Compound & Symmetry & Case & Method & Remark & Surface energy per unit area [J m-2] \\
\hline
SrSn2Te3 & Immm & (100) surface, 9.1 Å film & BLYP & doubtful: it includes the strain energy of another functional's geometry & 0.08 \\
BaFeP & P4/nmm & (100) surface, 9.5 Å film & PBEsol & - & 1.09 \\